Simulation summary

formula, system, functional, remark, result
amorphous In-Ga-Zn oxide (In:Ga:Zn = 3:1:2), "O atom (bonded to 2 In and 1 Ga; 3.20 Å from the defect) at an O vacancy (charge +2; the missing O was bonded to 3 In and 1 Zn; nearest metals In at 2.4 Å, In at 2.5 Å, In at 2.6 Å, Zn at 2.8 Å and In at 3.5 Å)", LAK on r2SCAN geometries, such values missed their lab check; a learned potential made the glass, ¹⁷O C_Q 4.79 MHz
amorphous In-Ga-Zn-O (In:Ga:Zn = 1:1:2), "O atom (bonded to 1 Ga and 3 Zn; to 2 In and 2 Zn without the defect; 3.76 Å from the defect) at interstitial H (charge -1; as a hydroxyl; nearest metals In at 2.5 Å, In at 2.6 Å, In at 2.8 Å, Zn at 2.8 Å and Ga at 3.0 Å)", r²SCAN, "such values missed their lab check; a learned potential made the glass; metals trap two of the electrons, and in HSE06 such forms are almost never as stable as charge +1; includes a lasting rearrangement of the glass", ¹⁷O C_Q -2.61 MHz; ηQ 0.52
amorphous In-Ga-Zn-O (In:Ga:Zn = 3:1:1), "O atom (bonded to 3 In and 1 Zn; 3.36 Å from the defect) at an O vacancy (charge +2; the missing O was bonded to 2 In and 2 Zn; nearest metals In at 2.0 Å, Zn at 2.3 Å, Zn at 2.3 Å, In at 3.0 Å and Zn at 3.4 Å)", HSE06 on r2SCAN geometries, such values missed their lab check; a learned potential made the glass; includes a lasting rearrangement of the glass, ¹⁷O C_Q -2.59 MHz
InGaZnO4 in a low-density amorphous state at 5.53 g/cm³, "O atom (bonded to 3 In and 1 Zn; 2.64 Å from the defect) at an O vacancy (charge 0; the missing O was bonded to 1 In, 1 Ga and 1 Zn; nearest metals Ga at 1.5 Å, Zn at 1.7 Å, In at 2.1 Å, Ga at 2.8 Å and Ga at 3.3 Å)", r²SCAN, such values missed their lab check; a learned potential made the glass, ¹⁷O C_Q 3.58 MHz; ηQ 0.64
amorphous In-Zn oxide (In:Zn = 1:1), "O atom (bonded to 2 In and 2 Zn; 2.76 Å from the defect) at an O vacancy (charge +2; the missing O was bonded to 3 In and 1 Zn; nearest metals In at 2.1 Å, Zn at 2.5 Å, In at 2.6 Å, In at 2.6 Å and In at 3.5 Å)", HSE06 on r2SCAN geometries, such values missed their lab check; a learned potential made the glass; includes a lasting rearrangement of the glass, ¹⁷O C_Q 2.82 MHz
amorphous In-Ga-Zn-O (In:Ga:Zn = 1:4:1), "O atom (bonded to 1 In and 2 Ga at 1.84 to 2.46 Å), defect-free, quenched sample 1", LAK on r2SCAN geometries, such values missed their lab check; a learned potential made the glass, ¹⁷O C_Q -3.34 MHz
amorphous In-Ga-Zn-O (In:Ga:Zn = 4:2:3), "O atom (bonded to 1 In, 2 Ga and 1 Zn; to 1 In and 2 Ga without the defect; 3.91 Å from the defect) at interstitial H (charge +1; as a hydroxyl; nearest metals Zn at 2.5 Å, Zn at 2.7 Å, Zn at 2.8 Å, In at 2.9 Å and Ga at 3.6 Å)", LAK on r2SCAN geometries, such values missed their lab check; a learned potential made the glass, ¹⁷O C_Q -4.44 MHz
amorphous In-Ga-Zn oxide (In:Ga:Zn = 1:3:2), "O atom (bonded to 2 In and 2 Zn at 1.95 to 2.14 Å), defect-free, quenched sample 2", LAK on r2SCAN geometries, such values missed their lab check; a learned potential made the glass, ¹⁷O C_Q -2.07 MHz
amorphous In-Ga-Zn-O (In:Ga:Zn = 5:1:6), "O atom (bonded to 2 In and 1 Ga; 3.51 Å from the defect) at interstitial H (charge -1; as a hydroxyl; nearest metals Zn at 2.4 Å, Ga at 2.5 Å, Zn at 2.6 Å, In at 2.8 Å and In at 3.0 Å)", HSE06 on r2SCAN geometries, "such values missed their lab check; a learned potential made the glass; it may ionize in a larger cell; metals trap two of the electrons, and in HSE06 such forms are almost never as stable as charge +1", ¹⁷O C_Q 4.99 MHz
amorphous In-Ga-Zn-O (In:Ga:Zn = 4:1:1), "O atom (bonded to 4 In; 3.41 Å from the defect) at interstitial H (charge +1; as a hydroxyl; nearest metals In at 2.3 Å, In at 2.6 Å, Zn at 2.6 Å, In at 2.6 Å and In at 2.8 Å)", HSE06 on r2SCAN geometries, such values missed their lab check; a learned potential made the glass, ¹⁷O C_Q 2.24 MHz
amorphous Ga-Zn-O with Ga:Zn = 1:2, "O atom (bonded to 2 Ga and 1 Zn; 3.08 Å from the defect) at an O vacancy holding one H (charge +1; as H on metal; the missing O was bonded to 2 Ga and 1 Zn; nearest metals Ga at 1.7 Å, Zn at 2.9 Å, Ga at 3.0 Å, Zn at 3.4 Å and Zn at 3.4 Å)", HSE06 on r2SCAN geometries, such values missed their lab check; a learned potential made the glass, ¹⁷O C_Q -3.76 MHz
amorphous Ga-Zn-O with Ga:Zn = 5:1, "O atom (bonded to 3 Ga; 2.90 Å from the defect) at an O vacancy holding two H (charge 0; as two H on metals; the missing O was bonded to 3 Ga; nearest metals Ga at 1.6 Å, Ga at 2.0 Å, Ga at 2.1 Å, Ga at 3.5 Å and Ga at 3.5 Å)", HSE06 on r2SCAN geometries, such values missed their lab check; a learned potential made the glass, ¹⁷O C_Q 3.38 MHz